First-principles data

Q: What does r2SCAN meta-GGA give for W3Mo5 (Pmm2)?
A: The absorption cross section per particle volume (C_abs/V) for a small sphere immersed in water, 400 to 700 nm is 9.2 μm²/μm³ and the absorption cross section per particle volume (C_abs/V) for a small sphere immersed in water, 700 to 1350 nm is 4.9 μm²/μm³.

Q: What does r2SCAN + spin-orbit coupling give for Pb5MnSb2O11 (Cmcm)?
A: The magnetic anisotropy energy density is 0.011 MJ/m³ and the magneto-crystalline anisotropy energy E_MCA is 0.020 meV per magnetic atom.

Task: estimate the r2SCAN meta-GGA result for Ti2RhPd (P4/mmm).
Answer: Drude plasma frequency 4.07 eV, v_F,rms 3.45 ×10⁵ m/s, interconnect figure of merit ρλ 11.6 ×10⁻¹⁶ Ω m², ħω_p,min 2.98 eV, max. plasma freq. 4.52 eV and best-axis ρλ 9.50 ×10⁻¹⁶ Ω m²

Q: What does r2SCAN+rVV10 give for Ba2YS3 (C2/m)?
A: The average net Bader charge per Ba atom is 1.30 e, the average net Bader charge per Y atom is 1.95 e and the average net Bader charge per S atom is -1.52 e.

Q: What does r2SCAN meta-GGA give for La8MgCo2 (C2/m)?
A: The product of resistivity and electron mean free path along the least favourable axis is 36.6 ×10⁻¹⁶ Ω m² and the spin polarisation of the current is 3 %.

Task: estimate the r2SCAN+rVV10 result for Ag2InAsSe4 (P1).
Answer: electric field gradient V_zz at In -8.85 ×10²¹ V/m², quadrupole asymmetry parameter for indium 0.89, absolute value of eQV_zz/h at the indium nucleus 165 MHz, maximum indium nuclear quadrupole resonance (NQR) frequency 25.7 MHz, electric field gradient V_zz at As -10.3 ×10²¹ V/m² and quadrupole asymmetry parameter for arsenic 0.23

Q: What does r2SCAN meta-GGA give for Ta2NiP (P21/m)?
A: The absorption cross section per particle volume (C_abs/V) for a small sphere immersed in water, 400 to 700 nm is 12 μm²/μm³ and the absorption cross section per particle volume (C_abs/V) for a small sphere immersed in water, 700 to 1350 nm is 4.3 μm²/μm³.

Q: What does HSE06 hybrid DFT give for RaSr3Br8 (I4/mmm)?
A: The calculated E_gap is 5.3 eV.

Q: What does r2SCAN meta-GGA give for Y2Co2B2CN (P4mm)?
A: The electric field gradient V_zz at N is -0.16 ×10²¹ V/m², the quadrupole asymmetry parameter for nitrogen is 0.00, the absolute value of eQV_zz/h at the nitrogen nucleus is 0.078 MHz and the maximum nitrogen nuclear quadrupole resonance (NQR) frequency is 0.059 MHz.

Q: What does r2SCAN+rVV10 give for Ba2AgGaN (P2_1/m)?
A: The Drude plasma frequency is 2.65 eV, the v_F,rms is 4.27 ×10⁵ m/s, the interconnect figure of merit ρλ is 33.3 ×10⁻¹⁶ Ω m², the ħω_p,min is 1.41 eV, the max. plasma freq. is 3.72 eV and the best-axis ρλ is 20.8 ×10⁻¹⁶ Ω m².

Task: estimate the r2SCAN + spin-orbit coupling result for Zn4V2O9 (P-3c1).
Answer: spin-orbit-induced spin splitting in the valence band 0.00 meV, VB spin-splitting coefficient α 0.00 eV Å, spin-splitting energy ΔE (CB) 0.00 meV and linear spin-splitting coefficient of the conduction band 0.00 eV Å

Task: estimate the r2SCAN+rVV10 result for AgGaI2Br2 (P1).
Answer: mean atomic volume 35 Å³ per atom